rSCAN predicts that rhombohedral Mg₃InGaO₆ (space group R3m) has a theoretical largest eigenvalue gap in the neighborhood of the Fermi level of 2.815 eV and a theoretical electronic gap between occupied and empty levels of 2.815 eV.